[r²SCAN] Sc2Ga3 in Fdd2: calculated density = 5.43 g/cm3, energy above the lowest-energy combination of other phases = 19 meV per atom, cohesive energy = 3.96 eV atom⁻¹, DOS at EF = 0.65 per eV per atom